First-principles data

clean GaP(110), etch step NF3(g) → F (on 1 Ga) + NF2 (on 1 P) (NF3 breaking its N-F bond), 1.25 nm² slab cell by rev-vdW-DF2//r2SCAN+rVV10 (remark: not checked against measurements) → intrinsic activation energy (relative to the adsorbed reactant) 0.10 eV, transition-state energy relative to the separated reactants -0.06 eV, reverse activation energy 2.14 eV, overall barrier (largest rise from any state to a later one) 0.10 eV
otherwise H-terminated 4H-SiC(112̄0), reaction CH3* + H* → CH2* + H2(g) (elimination from an adsorbed fragment; the group's H leaves with the other site's H) at two bonded surface atoms (Si-CH3 and C-H), A_cell = 1.07 nm² by r2SCAN+rVV10 (remark: not checked against measurements) → barrier height ΔE‡ 4.44 eV
bare anatase TiO2(101), reaction ZrCl4 → ZrCl3* + Cl* (dissociative adsorption), 1.16 nm² cell by rev-vdW-DF2//r2SCAN+rVV10 (remark: r2SCAN+rVV10 missed its lab check on barriers; a higher saddle may lie on the way) → Ea (from the adsorbed state) 0.86 eV, transition-state energy relative to the separated reactants -1.36 eV, reverse activation energy 0.23 eV
hydroxylated α-Al2O3(0001), with 15.3 bridging OH per nm², reaction O-H* + O-Al(OiPr)2* → (O)2Al(OiPr)* + iPrOH (later ligand exchange; following O-H* + Al(OiPr)3 → O-Al(OiPr)2* + iPrOH; the grafted Al is bonded to one O and two OH of the surface), 1.37 nm² cell by RPBE//r2SCAN+rVV10 (remark: r2SCAN+rVV10 missed its lab check on barriers) → barrier height ΔE‡ 0.32 eV, activation barrier for the reverse reaction, starting from the adsorbed products 0.71 eV, overall barrier for reaction and desorption, taken as the largest uphill energy difference from any earlier to any later state 0.32 eV
amorphous Ga2O3, reaction Ga-O + H2 → Ga-H + H-O of one molecule with one Ga-O bond, at the bond with the lowest transition state found by rev-vdW-DF2 on r2SCAN+rVV10 geometries (remark: barely checked against measurements; a learned potential made the glass; probably about 0.2 eV too low, to judge by coupled cluster on molecules; the search is unsure in glasses with a metal; reducing the cations instead may be far more favourable) → Ea (from the molecule's lowest state next to the bond) 0.43 eV
LaF₃ (0001), ligand transfer F* + BCl3 → Cl* + BFCl2, which hands Cl to a top La atom (originally bonded to 9 F; already with 2 Cl in place of as many F), 1.33 nm² slab cell by RPBE//r2SCAN+rVV10 (remark: r2SCAN+rVV10 missed its lab check on barriers; other bonds change too; the saddle may be that of another motion) → intrinsic activation energy (relative to the adsorbed reactant) 0.17 eV, transition-state energy relative to the separated reactants 0.14 eV, reverse activation barrier relative to the adsorbed products 0.40 eV
Ge(001)-(2×1) with all other surface sites capped by H, reaction H* + Cl* → HCl(g) (recombinative desorption) at neighbouring atoms of two dimers in one row (Ge-H and Sn-Cl), in-plane supercell area 2.56 nm² by HSE06-D3(BJ)//r2SCAN+rVV10 (remark: r2SCAN+rVV10 missed its lab check on barriers; no saddle was found) → forward reaction barrier, Ea,fwd 2.13 eV
SiO₂ (amorphous, Si-CH₃ coverage 4.1 nm⁻²), etch step (*O)2Si(CH3)2 + H2O(g) → (*O)2Si(CH3)(OH) + CH4(g) (H2O replacing CH3), 1.45 nm² slab cell, reaction at the Si with starting bonds of 1.64 and 1.65 Å to O and 1.84 and 1.85 Å to C, of which the 1.85 Å one is cleaved by r2SCAN+rVV10 (remark: this method missed its lab check on barriers; may include the release of crowding strain; one patch of a glass that a learned potential made; one site of one small amorphous model) → energy barrier from the adsorbed reactants to the transition state 2.24 eV
H-terminated Si₀.₅Ge₀.₅(100)-(2×1) with one H per dimer atom, etch step (*Si)GeF3 + HF(g) + H2O(g) → *SiH + GeF4(g) + H2O(g) (HF breaking the last Ge-Si back bond, with H2O as the proton's relay; once the site has reacted with 2 HF), reaction site: Ge, initial bonds to F: 1.73, 1.75 and 1.75 Å, to Si: 2.39 Å, bond broken: 2.39 Å, cell area: 1.22 nm² by rev-vdW-DF2//r2SCAN+rVV10 (remark: r2SCAN+rVV10 missed its lab check on barriers; a lower path may exist; one random arrangement of the alloy) → energy barrier from the adsorbed reactants to the transition state 2.28 eV, transition-state energy relative to the separated reactants 1.31 eV
Si(111), with one OH on each top Si atom, etch step (*Si)3Si(OH) + H2O(g) + H2O(g) → (*Si)2Si(OH)2 + *SiH + H2O(g) (H2O breaking the Si-Si back bond, with a second H2O as the proton's relay), 1.15 nm² cell by HSE06-D3(BJ)//r2SCAN+rVV10 with a CCSD(T) cluster correction (remark: r2SCAN+rVV10 missed its lab check on barriers; a barrierless path may exist; a higher saddle may lie on the way; the saddle covers only a later part of the step) → energy barrier from the adsorbed reactants to the transition state 2.87 eV, transition-state energy relative to the separated reactants 1.28 eV
LiF (100), ligand transfer F* + TaCl5 → Cl* + TaFCl4, which hands Cl to a top Li atom (originally bonded to 5 F), 1.18 nm² slab cell by RPBE//r2SCAN+rVV10 (remark: r2SCAN+rVV10 missed its lab check on barriers; a higher saddle may lie on the way; a lower path may exist; the saddle may be that of another motion) → intrinsic activation energy (relative to the adsorbed reactant) 0.67 eV, transition-state energy relative to the separated reactants 0.58 eV, reverse activation barrier relative to the adsorbed products 0.27 eV, effective barrier including desorption, defined as the largest rise from any state to a later state 0.67 eV
MgF₂ (110), ligand transfer F* + AlCl(CH3)2 → CH3* + AlFCl(CH3), which hands CH3 to a top Mg atom (originally bonded to 5 F; already with 1 CH3 in place of as many F), 1.58 nm² slab cell by ωB97M-V//r2SCAN+rVV10 (remark: r2SCAN+rVV10 missed its lab check on barriers; no saddle was found; the ligand ends on another atom) → intrinsic activation energy (relative to the adsorbed reactant) 2.94 eV
β-Si₃N₄(0001) slab with 6.0 NH₂ and 6.0 NH surface sites per nm², reaction N-Ti(NMe2)3* + NH3 + NH3 → N-Ti(NH2)(NMe2)2* + HNMe2 + NH3 (co-reactant's ligand exchange; following N-H* + Ti(NMe2)4 → N-Ti(NMe2)3* + HNMe2; the grafted Ti is bonded to one NH of the surface), A_cell = 1.50 nm² by rev-vdW-DF2//r2SCAN+rVV10 (remark: r2SCAN+rVV10 missed its lab check on barriers) → Ea (from the adsorbed state) 0.93 eV, transition-state energy relative to the separated reactants 0.32 eV, activation barrier for the reverse reaction, starting from the adsorbed products 0.53 eV, overall barrier for reaction and desorption, taken as the largest uphill energy difference from any earlier to any later state 0.93 eV
GaAs(110), with one OH on each top Ga and one H on each top As, etch step *Ga + *OH + HCl(g) + H2O(g) → *Ga-Cl + H2O(g) + H2O(g) (HCl turning OH into H2O, with H2O as the proton's relay), 1.35 nm² cell by rev-vdW-DF2//r2SCAN+rVV10 (remark: not checked against measurements; a higher saddle may lie on the way; a lower path may exist; the saddle covers only a later part of the step; the saddle may be that of another motion; the surface is metastable, as it has a lower form) → energy barrier from the start of the reaction path 0.32 eV, transition-state energy relative to the separated reactants -1.15 eV
SiCO glass without hydrogen (carbon content 9 at.%, represented by Si₄₂C₁₀O₆₄), reaction Si-C + CH3OH → Si-OCH3 + H-C of one molecule with one Si-C bond, arithmetic mean across 3 typical bonds by r2SCAN on r2SCAN+rVV10 geometries (remark: barely checked against measurements; the glass is a bond-switching model; probably about 0.2 eV too low, to judge by coupled cluster on molecules; at some sites it includes the molecule's move from another atom, where it may react more easily) → Ea (from the molecule's lowest state next to the bond) 3.49 eV
Ge(111) surface with each topmost Ge atom bonded to one H atom, etch step (*Ge)SiH2(OH) + HCl(g) → *GeH + SiH2Cl(OH)(g) (HCl breaking the last Si-Ge back bond), A_cell = 1.25 nm² by HSE06-D3(BJ)//r2SCAN+rVV10 with a ωB97M-V cluster correction (remark: r2SCAN+rVV10 missed its lab check on barriers) → energy barrier from the adsorbed reactants to the transition state 1.53 eV, transition-state energy relative to the separated reactants 1.23 eV, Ea,rev (from adsorbed products) 2.13 eV
(110) ZnF₂ with one additional ZnF₂ unit, ligand transfer F* + Sn(acac)2 → acac* + SnF(acac), which hands acac to the added Zn atom (originally bonded to 5 F), 1.65 nm² slab cell by rev-vdW-DF2//r2SCAN+rVV10 (remark: r2SCAN+rVV10 missed its lab check on barriers; a higher saddle may lie on the way; a lower path may exist; the saddle covers only a later part of the step) → energy barrier from the start of the reaction path 0.80 eV, transition-state energy relative to the separated reactants -1.08 eV
clean InAs(110), reaction H2S → SH* + H* (dissociative adsorption), in-plane supercell area 1.57 nm² by ωB97M-V//r2SCAN+rVV10 (remark: r2SCAN+rVV10 missed its lab check on barriers) → activation barrier from the adsorbed state 0.95 eV, transition-state energy relative to the separated reactants 0.22 eV, reverse barrier from an intermediate 0.46 eV
bare Pt(111), reaction AlCl3 → AlCl2* + Cl* (dissociative adsorption), 1.07 nm² cell by rev-vdW-DF2//r2SCAN+rVV10 (remark: r2SCAN+rVV10 missed its lab check on barriers; its electronic state is in doubt) → activation barrier from the adsorbed state 0.34 eV, transition-state energy relative to the separated reactants -1.41 eV, reverse activation energy 0.12 eV
otherwise hydrogen-terminated diamond(110), reaction H(g) + CH3* → CH2* + H2(g) (abstraction by a radical) at a surface C atom, H adsorbed on a neighbouring C atom, 1.07 nm² slab cell by r2SCAN+rVV10 (remark: this method missed its lab check on barriers) → activation barrier from the adsorbed state 0.13 eV, transition-state energy relative to the separated reactants -0.05 eV, Ea,rev (from adsorbed products) 0.62 eV, energetic span of the reaction path, desorption included (largest rise from any state to a later one) 0.13 eV
a-InGaZnO₄ slab with a surface OH concentration of 6.9 per nm², reaction O-ZnMe* + H2O → O-Zn(OH)* + CH4 (co-reactant's ligand exchange; following O-H* + ZnMe2 → O-ZnMe* + CH4; the grafted Zn is bonded to two O of the surface), A_cell = 1.16 nm² by HSE06-D3(BJ)//r2SCAN+rVV10 (remark: r2SCAN+rVV10 missed its lab check on barriers; a lower path may exist; one patch of a glass that a learned potential made; the barrier may be largely the molecule's release from another site) → Ea (from the adsorbed state) 1.51 eV, transition-state energy relative to the separated reactants 0.61 eV, activation barrier for the reverse reaction, starting from the adsorbed products 0.97 eV
Ru(101̄0) with 1.1×10¹⁴ F/cm² on its terrace, etch step *Ru + *F → RuF(g) (the Ru is an adatom, and takes F from the terrace), 0.92 nm² slab cell by rev-vdW-DF2//r2SCAN+rVV10 (remark: not checked against measurements; its electronic state is in doubt; r2SCAN+rVV10's magnetism here may be an artefact; the saddle may be that of another motion) → ΔE‡ 0.18 eV, reverse activation barrier relative to the adsorbed products 0.04 eV
Nb₂O₅ in the amorphous state, reaction Nb-O + H2S → Nb-SH + H-O of one molecule with one Nb-O bond, at the bond with the lowest TS energy found by PBE0-D3(BJ) on r2SCAN+rVV10 geometries (remark: barely checked against measurements; a learned potential made the glass; probably about 0.2 eV too low, to judge by coupled cluster on molecules; the search is unsure in glasses with a metal; the molecule may have easier ways to react; the attacked bond doesn't fully break; a higher saddle may lie on the way) → Ea (from the molecule's lowest state next to the bond) 0.19 eV
adsorbate-free Ni(111), reaction N2H4 → NH2* + NH2* (dissociative adsorption), in-plane supercell area 0.83 nm² by RPBE//r2SCAN+rVV10 (remark: r2SCAN+rVV10 missed its lab check on barriers) → activation barrier from the adsorbed state 0.51 eV, transition-state energy relative to the separated reactants 0.17 eV, reverse activation energy 1.83 eV